Computed values

formula & space group & system & theory & result \\
\hline
CsPuBr₂Cl₆ & P-1 & - & r2SCAN+U & average Bader volume per Cs atom 39.0 Å^3; average Bader volume per Pu atom 16.7 Å^3; average Bader volume per Br atom 37.0 Å^3; average Bader volume per Cl atom 34.4 Å^3 \\
Ga₄NbO₈ & C2/m & - & r2SCAN meta-GGA & shear modulus G 73.6 GPa; Young's modulus of elasticity 192 GPa; lateral contraction ratio ν 0.31; density 5.56 g/cm3; bulk modulus 156 GPa; universal anisotropy factor AU 0.70 \\
LaY₃Sb₄ & Cmmm & - & r2SCAN+rVV10 & imaginary dielectric function ε2 (interband only) at 3 eV 11; imaginary dielectric function ε2 (interband only) at 5 eV 10 \\
CaTeO₄ & I4₁/a & - & r2SCAN+SOC & hole-band spin splitting 0.00 meV; valence-band spin-splitting coefficient α 0.00 eV Å; conduction-electron spin splitting 0.00 meV; CB spin-splitting coefficient α 0.00 eV Å \\
Y2Pd2Sn & Immm & 119Sn Mössbauer spectrum & r2SCAN meta-GGA & Sn isomer shift δ (vs. CaSnO₃ or SnO₂) 1.56 mm/s; Sn quadrupole splitting 0.17 mm/s; tin electric field gradient (Vzz) -1.85 ×10²¹ V/m²; ηQ(Sn) 0.84 \\
Y₄P₂Te & R-3m & - & r2SCAN+rVV10 & C11 130 GPa; C12 33.4 GPa; C13 39.6 GPa; C33 123 GPa; C44 35.2 GPa; C14 14.4 GPa \\
YNiZn₃ & P2₁/m & - & r2SCAN meta-GGA & formation energy per atom -0.32 eV per atom \\
In5Ga4Sn2 & C2/m & - & r2SCAN meta-GGA & formation energy per atom 0.09 eV per atom \\
CuNi₅S₈ & F-43m & - & r2SCAN meta-GGA & μ0M 0.061 T; degree of spin polarisation at the Fermi energy 77 % \\
Hf₈C₄N & R-3m & - & r2SCAN meta-GGA & real dielectric function ε1(633 nm) 3.6; imaginary part of the dielectric function at 633 nm 15 \\
Cs₃LiU₂Se₆ & C2/m & - & HSE06 hybrid DFT & calculated energy gap 2.13 eV \\
Y₁₂Pd₅In & Immm & - & r2SCAN meta-GGA & reflectivity (450 nm) 51 %; reflectivity (550 nm) 56 %; reflectivity (633 nm) 56 %; reflectivity (650 nm) 57 % \\